Relaxed structures from a DFT study of these cases:
- C on O's site with added H near the interface of amorphous Al2O3 on amorphous In3GaZn2O8
- C on O's site near the interface of amorphous Al2O3 on amorphous In3GaZn2O8

They can include metastable forms and reference structures, such as a clean host or a free molecule. Learned potentials proposed many of the starting structures, and made any amorphous part.

A periodic cell (Al52CGa10HIn30O157Zn20, charge -1), relaxed in r2SCAN:
271
Lattice="11 0 0 0 11 0 0 0 26.1985" pbc="T T T"
O 7.547 9.476 0.236
O 0.347 10.072 0.203
In 8.232 3.521 0.41
O 5.535 7.162 0.623
In 2.554 3.723 0.654
Zn 6.97 0.249 0.814
Zn 3.623 0.32 0.783
O 9.223 5.184 1.001
O 5.975 3.184 1.148
Ga 5.726 5.269 1.055
In 3.456 7.441 1.1
In 9.401 9.105 1.084
O 1.308 7.73 1.151
O 3.851 5.205 1.414
In 0.091 6.018 1.425
Zn 0.042 2.373 1.638
O 9.171 2.221 1.695
O 3.278 9.655 1.733
O 3.293 2.016 1.911
Zn 1.343 9.721 1.965
O 1.037 3.935 2.26
O 5.858 0.094 2.405
O 9.447 7.479 2.394
O 0.863 0.757 2.578
O 8.856 10.515 2.561
O 6.53 5.627 2.749
Zn 8.464 5.713 2.728
In 5.333 2.1 2.79
O 3.919 7.24 3.155
Zn 4.131 5.177 3.431
Ga 10.316 0.049 3.548
Ga 2.344 1.517 3.478
Zn 8.864 2.702 3.529
O 0.568 6.473 3.584
O 0.247 9.407 3.627
In 4.277 9.422 3.574
O 7.157 1.949 3.924
O 9.441 4.477 4
Ga 10.197 7.701 4.108
In 7.262 10.678 4.143
O 4.725 3.512 4.188
O 6.151 8.893 4.207
O 3.573 0.355 4.255
In 0.653 4.394 4.304
Zn 2.297 7.09 4.287
O 10.049 1.497 4.596
In 6.432 6.855 4.595
O 2.651 5.258 4.816
O 1.778 2.551 4.888
O 8.55 7.098 4.99
O 2.919 8.699 5.192
Zn 1.162 9.469 5.397
O 8.887 10.143 5.521
In 6.303 2.845 5.627
O 6.871 4.964 5.692
O 10.856 8.048 5.874
Zn 4.314 0.477 6.043
O 6.356 0.474 5.958
In 8.975 4.931 6.069
In 3.134 3.893 6.227
O 5.078 6.805 6.207
O 0.122 4.831 6.271
In 9.195 1.01 6.477
Zn 1.17 1.591 6.541
O 4.494 2.352 6.598
O 8.122 2.906 6.728
In 8.918 8.373 6.835
O 1.103 10.651 6.872
Zn 0.392 6.529 7.077
In 3.875 8.186 7.079
Zn 5.857 5.427 7.33
O 10.587 2.094 7.464
O 4.331 10.21 7.525
O 2.108 2.841 7.743
O 9.369 6.366 7.651
O 1.787 7.72 7.827
O 7.139 8.65 7.853
In 6.451 10.699 7.959
O 4.176 4.662 8.101
Ga 0.935 9.446 8.235
O 8.386 0.479 8.356
In 3.967 2.476 8.717
O 10.175 9.06 8.743
In 7.784 2.729 8.822
O 5.951 1.66 8.86
O 6.838 4.774 8.919
In 0.405 2.908 9.16
O 4.402 7.94 9.15
Zn 8.659 5.542 9.266
O 3.245 0.899 9.806
O 9.445 3.798 9.767
Zn 2.24 7.46 9.797
In 6.537 8.052 9.78
O 1.83 9.503 9.843
In 3.991 9.999 9.815
In 4.789 5.11 10.094
O 6.152 10.11 10.11
In 9.264 0.051 10.191
O 10.963 1.147 10.245
Ga 10.132 7.991 10.314
O 8.463 7.161 10.381
O 1.864 3.585 10.473
O 0.469 6.783 10.551
O 4.617 3.137 10.748
Zn 1.598 0.287 10.828
Zn 5.944 1.522 10.85
O 7.94 1.658 10.801
O 3.18 6.278 11.014
O 5.956 6.468 11.13
O 9.803 9.458 11.479
Ga 3.073 2.58 11.758
In 1.451 5.229 11.775
In 9.025 3.031 11.874
O 3.894 9.462 11.913
Zn 7.756 6.54 12.18
In 4.434 7.449 12.324
O 10.895 3.727 12.461
C 2.207 0.996 12.583
O 5.528 1.153 12.673
O 7.961 4.65 12.658
O 6.283 8.416 12.759
Zn 5.579 10.247 12.773
O 2.93 4.113 12.857
Ga 0.591 1.886 13.078
O 9.818 1.376 13.151
Ga 9.944 9.014 13.282
O 8.768 7.582 13.518
In 2.452 9.915 13.504
O 0.693 8.6 13.688
O 0.752 5.791 13.795
O 3.291 7.652 13.976
Al 10.903 4.326 14.15
Ga 5.971 2.042 14.188
O 5.704 3.889 14.231
Al 7.533 4.271 14.339
Zn 3.878 4.49 14.377
O 7.757 2.475 14.535
H 1.53 0.821 14.639
In 7.186 8.511 14.616
O 0.806 2.939 14.706
O 6.354 10.432 14.684
Al 0.839 7.21 14.782
O 9.372 9.921 14.836
O 0.932 0.112 14.923
O 9.425 4.587 15.055
In 9.255 1.079 15.182
O 7.263 5.772 15.373
O 2.995 9.51 15.659
O 10.287 7.303 15.784
Al 3.594 7.732 15.774
O 5.274 1.596 15.917
O 4.046 5.83 15.865
Al 8.973 6.094 15.963
O 5.606 7.748 15.961
O 1.904 6.892 16.131
O 3.011 3.567 16.235
Al 6.167 0.085 16.281
Al 9.8 8.959 16.303
Al 1.187 2.666 16.421
Al 5.743 5.923 16.394
Al 1.778 10.544 16.419
O 10.378 2.099 16.717
Al 2.385 5.238 16.672
O 8.132 8.37 16.658
O 7.855 0.407 16.783
O 2.075 1.223 16.93
Al 4.547 2.903 16.919
O 0.252 9.718 17.048
O 0.657 4.329 17.053
O 5.721 4.234 17.199
Al 9.762 3.634 17.384
O 5.497 9.893 17.411
O 8.881 5.23 17.532
Al 6.538 8.312 17.496
O 8.023 2.938 17.815
O 3.786 7.824 17.834
O 6.58 6.452 17.987
Al 7.249 4.513 18.097
O 2.557 10.312 18.244
Al 7.922 1.273 18.319
Al 4.068 9.459 18.341
O 2.536 5.359 18.432
O 4.222 2.114 18.451
Al 2.562 1.238 18.727
Al 0.797 9.657 18.769
O 1.429 2.627 18.914
Al 2.69 7.013 18.951
Al 1.091 4.421 19.066
O 6.472 0.664 19.161
O 10.175 3.542 19.181
O 1.312 8.041 19.224
O 6.814 8.599 19.253
O 9.305 0.949 19.386
O 10.126 9.131 19.365
O 0.018 5.804 19.451
O 0.735 0.246 19.63
Al 10.869 1.91 19.573
Al 7.191 6.863 19.701
O 7.473 4.793 19.864
Al 10.632 7.476 19.95
Al 5.087 1.615 19.958
Al 9.413 5.078 19.957
O 8.897 6.847 20.067
O 4.507 9.422 20.136
Al 6.363 10.064 20.278
Al 9.462 10.431 20.3
O 3.36 0.952 20.39
O 3.422 6.83 20.545
O 1.808 4.389 20.921
O 5.914 6.453 20.886
O 5.908 2.893 20.974
O 7.943 10.271 21.083
O 0.388 1.961 21.327
Al 6.123 4.694 21.315
Al 4.801 7.829 21.295
O 5.554 0.427 21.381
Al 0.906 0.248 21.525
Al 3.773 10.556 21.476
O 9.823 4.669 21.637
O 2.054 9.89 21.568
Al 2.927 5.557 21.653
O 0.119 7.466 21.661
O 10.364 10.464 21.798
O 6.131 8.843 21.976
Al 1.354 3.154 22.095
O 4.344 4.622 22.204
Al 6.491 1.728 22.306
Al 1.675 8.205 22.406
Al 0.095 5.787 22.541
O 3.595 8.307 22.589
O 8.154 2.319 22.695
Al 7.521 9.613 22.659
O 7.162 4.887 22.831
O 1.872 6.354 22.824
O 2.749 2.452 22.997
Al 8.803 4.128 22.984
O 3.966 10.954 23.294
O 0.627 4.091 23.356
O 1.008 0.471 23.463
Al 4.124 3.443 23.512
O 8.925 8.907 23.485
Al 10.388 10 23.471
O 7.002 0.109 23.574
O 5.568 2.429 23.685
O 9.777 5.897 23.775
Al 2.647 0.907 23.898
O 0.714 8.845 23.873
O 4.954 6.438 24.092
Al 6.505 5.768 24.242
Al 4.099 7.912 24.215
Al 8.53 1.528 24.266
Al 9.191 7.383 24.43
Al 5.389 10.805 24.353
O 9.807 0.334 24.591
O 9.326 3.367 24.606
O 5.343 9.102 24.823
O 7.502 7.116 24.857
Al 0.052 3.857 24.983
O 3.975 3.393 25.295
O 2.774 8.048 25.347
Al 0.528 0.612 25.363
O 2.349 0.633 25.572
Al 5.658 2.591 25.591
O 6.554 4.605 25.575
Al 0.985 8.417 25.632
O 7.438 1.794 25.65
O 5.168 0.772 25.824
O 10.225 7.783 25.791
Al 6.504 8.219 25.841
O 0.449 2.336 25.868
O 1.002 4.962 25.979

A periodic cell (Al52CGa10HIn30O157Zn20, net moment 1 μB), relaxed in r2SCAN:
271
Lattice="11 0 0 0 11 0 0 0 26.1985" pbc="T T T"
O 7.545 9.472 0.249
O 0.339 10.068 0.21
In 8.242 3.512 0.4
In 2.556 3.737 0.649
O 5.545 7.158 0.624
Zn 6.943 0.236 0.819
Zn 3.604 0.337 0.778
O 9.235 5.176 0.999
Ga 5.731 5.265 1.046
In 3.471 7.452 1.103
In 9.402 9.113 1.085
O 5.973 3.185 1.154
O 1.322 7.732 1.16
O 3.855 5.212 1.42
In 0.096 6.028 1.417
Zn 0.047 2.406 1.636
O 9.177 2.236 1.715
O 3.275 9.672 1.738
O 3.292 2.03 1.919
Zn 1.34 9.725 1.961
O 1.042 3.964 2.272
O 5.852 0.108 2.43
O 9.448 7.487 2.4
O 0.863 0.783 2.583
O 8.857 10.523 2.576
O 6.538 5.626 2.742
Zn 8.471 5.718 2.707
In 5.329 2.118 2.8
O 3.95 7.26 3.162
Zn 4.124 5.185 3.423
Ga 10.319 0.087 3.539
Ga 2.343 1.536 3.484
Zn 8.868 2.731 3.538
O 0.573 6.504 3.606
O 0.243 9.433 3.627
In 4.295 9.459 3.562
O 7.159 1.969 3.939
O 9.448 4.506 4.011
Ga 10.201 7.73 4.109
O 4.708 3.523 4.215
O 6.162 8.931 4.214
In 7.272 10.708 4.154
O 3.571 0.377 4.274
In 0.651 4.428 4.315
Zn 2.315 7.118 4.274
In 6.43 6.886 4.543
O 10.048 1.519 4.615
O 2.65 5.285 4.817
O 1.777 2.574 4.899
O 8.549 7.135 5
O 2.941 8.719 5.199
Zn 1.181 9.494 5.372
In 6.318 2.871 5.634
O 8.878 10.183 5.554
O 6.871 4.986 5.651
O 10.855 8.096 5.888
O 6.371 0.501 6
Zn 4.328 0.483 6.052
In 8.965 4.995 6.061
In 3.156 3.884 6.184
O 5.142 6.894 6.207
O 0.113 4.84 6.308
In 9.173 1.055 6.491
Zn 1.177 1.608 6.546
O 4.516 2.357 6.62
O 8.136 2.956 6.752
In 8.892 8.42 6.822
O 1.174 10.671 6.852
Zn 0.39 6.568 7.058
In 3.894 8.228 7.079
Zn 5.884 5.482 7.282
O 10.617 2.008 7.546
O 4.327 10.252 7.582
O 9.373 6.439 7.65
O 2.124 2.859 7.757
O 1.777 7.772 7.849
O 7.171 8.734 7.933
O 4.173 4.723 8.011
In 6.441 10.754 8.017
Ga 0.925 9.488 8.207
O 8.364 0.561 8.397
In 3.996 2.539 8.703
O 10.165 9.188 8.779
O 5.948 1.713 8.941
In 7.776 2.796 8.851
O 6.833 4.848 8.88
In 0.386 3.089 9.107
Zn 8.642 5.61 9.244
O 4.427 7.941 9.156
O 9.44 3.871 9.718
Zn 2.182 7.533 9.792
In 6.561 8.106 9.839
O 1.803 9.628 9.838
In 3.969 10.001 9.845
O 3.277 0.947 9.854
In 4.723 5.308 9.963
In 9.294 0.127 10.19
O 6.08 10.135 10.19
Ga 10.093 8.104 10.328
O 10.919 1.364 10.373
O 1.799 3.945 10.373
O 8.471 7.206 10.405
Zn 1.569 0.495 10.619
O 0.444 6.946 10.615
O 4.587 3.332 10.665
Zn 5.93 1.703 10.92
O 7.96 1.707 10.867
O 3.141 6.423 11.014
O 5.98 6.474 11.131
O 9.818 9.543 11.529
Ga 2.968 3.067 11.603
In 9.211 2.992 11.868
In 1.335 5.465 11.884
O 3.76 9.504 12.015
Zn 7.819 6.422 12.157
C 2.349 1.394 12.325
In 4.481 7.431 12.322
O 10.856 4 12.425
H 3.214 0.813 12.634
O 7.948 4.56 12.624
O 5.436 1.177 12.671
O 6.26 8.485 12.722
Zn 5.608 10.288 12.73
O 2.973 4.435 12.824
O 9.996 1.38 13.269
Ga 9.919 8.964 13.304
Ga 0.821 1.382 13.515
O 8.718 7.555 13.511
O 0.619 8.362 13.731
In 2.463 9.427 13.658
O 0.83 5.676 14.041
O 3.4 7.509 14.033
Ga 5.922 2.014 14.207
O 5.676 3.859 14.248
Al 10.944 4.196 14.158
Al 7.516 4.209 14.299
Zn 3.874 4.523 14.413
O 7.72 2.411 14.472
In 7.143 8.491 14.611
O 1.31 10.928 14.576
O 0.928 2.841 14.689
O 6.36 10.442 14.669
O 9.415 9.915 14.834
Al 0.726 7.095 14.98
O 9.438 4.466 15.061
In 9.155 1.063 15.204
O 7.274 5.699 15.368
O 3.061 9.382 15.736
O 5.249 1.555 15.924
O 10.191 7.257 15.894
Al 3.636 7.634 15.88
O 4.051 5.776 15.954
Al 8.97 5.956 15.965
O 5.617 7.683 15.964
O 1.912 6.879 16.234
Al 6.15 0.047 16.289
O 3.015 3.525 16.254
Al 9.755 8.966 16.336
Al 1.815 10.527 16.274
Al 1.225 2.63 16.445
Al 5.771 5.861 16.422
O 8.069 8.479 16.648
O 10.396 2.053 16.675
Al 2.367 5.185 16.705
O 7.832 0.389 16.792
O 2.058 1.15 16.882
Al 4.545 2.863 16.943
O 0.654 4.297 17.017
O 0.281 9.727 16.951
O 5.74 4.176 17.226
Al 9.78 3.574 17.38
O 5.487 9.852 17.407
O 8.888 5.16 17.548
Al 6.526 8.284 17.508
O 8.043 2.88 17.822
O 3.842 7.76 17.88
O 6.615 6.414 17.983
Al 7.265 4.447 18.124
O 2.579 10.273 18.23
Al 7.911 1.226 18.343
O 4.205 2.044 18.449
Al 4.073 9.416 18.357
O 2.538 5.301 18.458
Al 2.542 1.153 18.715
Al 0.825 9.633 18.689
O 1.431 2.581 18.846
Al 2.693 6.966 18.958
Al 1.099 4.372 19.099
O 6.462 0.622 19.172
O 10.195 3.501 19.179
O 1.317 8.012 19.172
O 6.809 8.563 19.262
O 10.136 9.104 19.282
O 9.318 0.896 19.372
O 0.03 5.765 19.444
O 0.767 0.214 19.581
Al 10.879 1.862 19.551
Al 7.199 6.83 19.703
O 7.487 4.753 19.878
Al 10.65 7.45 19.914
Al 5.066 1.572 19.967
Al 9.423 5.05 19.952
O 8.911 6.822 20.043
O 4.513 9.387 20.149
Al 6.362 10.022 20.297
Al 9.464 10.368 20.274
O 3.344 0.91 20.403
O 3.41 6.8 20.558
O 1.813 4.335 20.918
O 5.913 6.418 20.878
O 5.894 2.862 20.968
O 7.954 10.233 21.08
O 0.41 1.917 21.297
Al 6.117 4.663 21.322
Al 4.804 7.794 21.303
O 5.552 0.394 21.393
Al 0.928 0.205 21.482
Al 3.775 10.514 21.487
O 9.822 4.647 21.635
O 0.134 7.443 21.63
O 2.061 9.846 21.56
Al 2.922 5.519 21.658
O 10.389 10.413 21.756
O 6.143 8.812 21.98
Al 1.349 3.111 22.101
O 4.341 4.593 22.213
Al 6.484 1.706 22.303
Al 1.68 8.171 22.4
Al 0.091 5.768 22.534
O 3.601 8.281 22.593
O 8.148 2.294 22.69
Al 7.533 9.588 22.666
O 7.162 4.863 22.831
O 1.866 6.319 22.822
O 2.742 2.42 23.008
Al 8.797 4.092 22.974
O 0.619 4.058 23.348
O 3.961 10.924 23.303
O 0.994 0.428 23.45
Al 10.419 9.999 23.449
Al 4.118 3.412 23.518
O 8.948 8.901 23.486
O 7.012 0.092 23.581
O 5.564 2.399 23.69
O 9.796 5.892 23.779
Al 2.631 0.869 23.891
O 0.718 8.813 23.869
O 4.968 6.429 24.093
Al 6.518 5.758 24.24
Al 4.11 7.901 24.219
Al 8.507 1.491 24.261
Al 9.212 7.378 24.432
Al 5.39 10.796 24.357
O 9.805 0.321 24.581
O 9.315 3.358 24.602
O 5.353 9.092 24.825
O 7.517 7.108 24.854
Al 0.041 3.854 24.977
O 3.981 3.386 25.302
Al 0.509 0.61 25.368
O 2.784 8.044 25.352
O 2.329 0.627 25.569
Al 5.66 2.582 25.597
O 6.563 4.596 25.577
Al 0.991 8.407 25.631
O 7.434 1.78 25.66
O 5.164 0.76 25.834
O 10.234 7.769 25.808
Al 6.516 8.209 25.837
O 0.432 2.333 25.871
O 1.002 4.955 25.973

A periodic cell (Al52CGa10HIn30O157Zn20, net moment 1 μB), relaxed in r2SCAN:
271
Lattice="11 0 0 0 11 0 0 0 26.1985" pbc="T T T"
O 7.542 9.476 0.244
O 0.335 10.074 0.205
In 8.233 3.513 0.41
O 5.535 7.162 0.624
In 2.554 3.726 0.654
Zn 6.944 0.244 0.805
Zn 3.605 0.325 0.774
O 9.227 5.177 0.998
Ga 5.727 5.27 1.052
In 3.455 7.44 1.097
In 9.397 9.107 1.085
O 5.975 3.183 1.152
O 1.306 7.733 1.152
O 3.852 5.204 1.419
In 0.09 6.021 1.416
Zn 0.044 2.378 1.632
O 9.174 2.218 1.704
O 3.276 9.659 1.73
O 3.294 2.014 1.918
Zn 1.341 9.719 1.959
O 1.042 3.935 2.263
O 5.859 0.09 2.419
O 9.448 7.478 2.398
O 0.864 0.763 2.584
O 8.864 10.508 2.581
Zn 8.468 5.707 2.717
In 5.334 2.101 2.793
O 6.534 5.623 2.751
O 3.932 7.242 3.153
Zn 4.131 5.171 3.429
Ga 10.327 0.06 3.549
Ga 2.349 1.514 3.483
Zn 8.871 2.699 3.534
O 0.573 6.474 3.59
O 0.251 9.41 3.63
In 4.293 9.428 3.557
O 7.161 1.946 3.931
O 9.445 4.477 3.998
Ga 10.206 7.704 4.107
In 7.274 10.677 4.145
O 4.718 3.506 4.207
O 6.158 8.899 4.223
O 3.574 0.348 4.264
In 0.655 4.395 4.302
Zn 2.309 7.09 4.275
O 10.052 1.493 4.622
In 6.439 6.857 4.576
O 2.651 5.258 4.821
O 1.778 2.542 4.901
O 8.559 7.095 5.001
O 2.943 8.691 5.193
Zn 1.186 9.468 5.374
In 6.315 2.834 5.634
O 8.884 10.14 5.552
O 6.877 4.949 5.682
O 10.872 8.049 5.882
Zn 4.327 0.458 6.042
O 6.377 0.478 5.98
In 8.974 4.946 6.057
In 3.147 3.866 6.2
O 5.116 6.814 6.21
O 0.114 4.795 6.283
In 9.185 1.005 6.494
Zn 1.176 1.578 6.553
O 4.502 2.331 6.609
O 8.143 2.905 6.75
In 8.925 8.37 6.834
O 1.18 10.63 6.865
Zn 0.402 6.508 7.053
In 3.893 8.18 7.068
Zn 5.873 5.421 7.312
O 4.348 10.205 7.546
O 10.614 1.961 7.568
O 9.381 6.369 7.654
O 2.109 2.846 7.756
O 1.802 7.688 7.827
O 7.16 8.665 7.878
In 6.466 10.703 7.975
O 4.188 4.658 8.078
Ga 0.947 9.408 8.195
O 8.388 0.494 8.402
In 3.972 2.478 8.708
O 10.194 9.075 8.748
In 7.776 2.739 8.836
O 5.944 1.656 8.887
O 6.848 4.783 8.918
In 0.41 2.931 9.177
O 4.415 7.922 9.152
Zn 8.669 5.552 9.263
O 3.245 0.898 9.832
O 9.449 3.802 9.781
Zn 2.247 7.432 9.779
In 6.558 8.058 9.787
O 1.842 9.491 9.817
In 4.006 9.985 9.796
In 4.794 5.154 10.049
O 6.136 10.108 10.143
In 9.291 0.099 10.222
Ga 10.14 8.018 10.318
O 10.995 1.212 10.409
O 8.483 7.172 10.392
O 1.84 3.669 10.48
O 0.476 6.816 10.587
Zn 1.617 0.233 10.744
O 4.612 3.183 10.726
O 7.926 1.677 10.831
Zn 5.925 1.54 10.869
O 3.182 6.283 11.02
O 5.975 6.471 11.127
O 9.836 9.489 11.488
Ga 3.061 2.714 11.714
In 1.419 5.287 11.822
In 9.006 3.06 11.891
O 3.856 9.474 11.932
Zn 7.773 6.552 12.183
In 4.456 7.442 12.307
C 2.174 1.106 12.45
O 10.872 3.735 12.505
O 5.444 1.171 12.678
O 7.96 4.676 12.682
O 6.276 8.441 12.749
Zn 5.589 10.265 12.759
O 2.909 4.167 12.882
Ga 0.534 1.899 13.045
O 9.788 1.363 13.172
Ga 9.93 9.037 13.292
O 8.754 7.613 13.525
In 2.457 9.742 13.516
O 0.665 8.558 13.715
O 0.729 5.765 13.854
O 3.312 7.615 13.964
Ga 5.934 2.052 14.187
O 5.683 3.901 14.226
Al 10.914 4.282 14.217
Al 7.505 4.276 14.347
Zn 3.871 4.521 14.396
O 7.722 2.48 14.51
In 7.161 8.514 14.621
H 1.671 0.901 14.687
O 0.826 2.864 14.712
O 6.364 10.453 14.672
O 1.194 0.065 14.771
Al 0.78 7.184 14.838
O 9.417 9.957 14.849
O 9.421 4.543 15.111
In 9.189 1.101 15.199
O 7.262 5.767 15.387
O 3.062 9.467 15.65
O 10.251 7.3 15.822
Al 3.61 7.7 15.784
O 5.246 1.595 15.91
O 4.042 5.824 15.886
Al 8.962 6.07 15.993
O 5.606 7.736 15.957
O 1.904 6.899 16.137
O 2.997 3.563 16.247
Al 6.148 0.087 16.279
Al 9.791 8.978 16.316
Al 5.741 5.918 16.415
Al 1.848 10.51 16.398
Al 1.19 2.661 16.465
O 10.372 2.087 16.718
Al 2.359 5.233 16.678
O 8.113 8.419 16.652
O 7.831 0.421 16.783
O 2.072 1.192 16.896
Al 4.532 2.901 16.932
O 0.633 4.35 16.991
O 0.287 9.728 16.994
O 5.715 4.227 17.209
Al 9.754 3.639 17.363
O 5.494 9.887 17.403
Al 6.536 8.316 17.501
O 8.871 5.232 17.564
O 8.021 2.936 17.809
O 3.8 7.803 17.841
O 6.58 6.455 17.989
Al 7.241 4.503 18.115
O 2.577 10.29 18.214
Al 7.908 1.274 18.327
O 4.204 2.093 18.448
O 2.515 5.353 18.431
Al 4.082 9.438 18.35
Al 2.54 1.209 18.721
Al 0.804 9.659 18.732
O 1.417 2.633 18.823
Al 2.685 7.008 18.951
Al 1.083 4.422 19.089
O 6.462 0.663 19.163
O 10.182 3.547 19.164
O 1.307 8.044 19.199
O 6.807 8.602 19.255
O 10.125 9.142 19.317
O 9.308 0.938 19.37
O 0.015 5.809 19.446
Al 10.866 1.907 19.534
O 0.774 0.261 19.574
Al 7.184 6.866 19.708
O 7.468 4.792 19.872
Al 9.406 5.085 19.945
Al 10.63 7.484 19.934
Al 5.07 1.611 19.961
O 8.893 6.858 20.055
O 4.502 9.416 20.139
Al 6.353 10.06 20.29
Al 9.444 10.418 20.283
O 3.34 0.946 20.391
O 3.411 6.826 20.545
O 1.808 4.369 20.904
O 5.905 6.451 20.886
O 5.895 2.891 20.97
O 7.937 10.272 21.084
O 0.404 1.959 21.281
Al 6.112 4.691 21.322
Al 4.793 7.823 21.302
O 5.541 0.426 21.381
Al 0.919 0.247 21.491
O 2.051 9.88 21.549
Al 3.767 10.551 21.477
O 9.814 4.673 21.625
Al 2.918 5.548 21.648
O 0.113 7.476 21.646
O 10.377 10.458 21.758
O 6.126 8.844 21.973
Al 1.345 3.146 22.092
O 4.334 4.62 22.205
Al 6.483 1.728 22.305
Al 1.669 8.202 22.399
Al 0.079 5.792 22.531
O 3.587 8.303 22.59
O 8.147 2.319 22.689
Al 7.516 9.613 22.664
O 7.155 4.886 22.832
O 1.855 6.345 22.81
O 2.74 2.453 22.998
Al 8.797 4.129 22.978
O 0.61 4.085 23.344
O 3.955 10.95 23.292
O 0.997 0.47 23.438
Al 10.398 10.012 23.443
Al 4.116 3.442 23.515
O 8.931 8.915 23.474
O 6.992 0.111 23.572
O 5.56 2.427 23.686
O 9.77 5.903 23.767
Al 2.633 0.903 23.888
O 0.712 8.848 23.866
O 4.953 6.439 24.092
Al 6.504 5.77 24.244
Al 4.096 7.912 24.217
Al 8.524 1.53 24.26
Al 9.191 7.392 24.424
Al 5.379 10.807 24.352
O 9.804 0.336 24.573
O 9.318 3.369 24.602
O 5.338 9.104 24.824
O 7.5 7.123 24.852
Al 0.045 3.855 24.977
O 3.973 3.393 25.299
O 2.768 8.046 25.346
Al 0.513 0.612 25.358
O 2.332 0.627 25.562
O 7.433 1.792 25.65
Al 5.656 2.594 25.591
O 6.553 4.605 25.578
Al 0.979 8.419 25.627
O 5.161 0.772 25.827
O 10.223 7.781 25.791
Al 6.501 8.22 25.84
O 0.437 2.333 25.864
O 1 4.957 25.975
